formula, case, theory, remark, "base-10 logarithm of the equilibrium fractional coverage of the intact adsorbate at 250 °C, without reactions"
clean W(110), "bis(ethylbenzene)molybdenum adsorbed on a full inhibitor layer of bis(dimethylamino)dimethylsilane (bound by SiMe2(NMe2)2 → SiC4H12N* + C2H6N*; 1.3 per nm²), in-plane cell area 1.48 nm², pressure of the gas 10 Pa", transition-state theory on r2SCAN+rVV10, not checked against measurements; a structure isn't fully relaxed; with estimated vibrations, -7.5
"TiN(111), with a full layer of O in the places of the next N, and H on one O in three", "tetrakis(dimethylamido)hafnium adsorbed on a full inhibitor layer of trimethoxy(propyl)silane (bound by Si(nPr)(OMe)3 + H* → SiC5H13O2* + CH4O; 1.8 per nm²), less one molecule per cell,, 1.62 nm² cell, gas at 10 Pa", transition-state theory on r2SCAN+rVV10, not checked against measurements; with estimated vibrations, -6.2
"wz-CoO(0001) with 5.7 bridging OH nm⁻², as a model of the native oxide on cobalt", "aniline adsorbed, in-plane cell area 1.40 nm², pressure of the gas 10 Pa", transition-state theory on HSE06-D3(BJ)//r2SCAN+rVV10, not checked against measurements; includes a rearrangement of the surface, -0.4
bare C54-TiSi2(001) slab, "tricarbonyl(trimethylenemethane)ruthenium adsorbed on a full inhibitor layer of acetic acid (bound by AcOH → C2H3O2* + H*; 3.2 per nm²), in-plane cell area 1.57 nm², pressure of the gas 10 Pa", transition-state theory on optB88-vdW//r2SCAN+rVV10, not checked against measurements; the slab has a lower form; with estimated vibrations, -7.8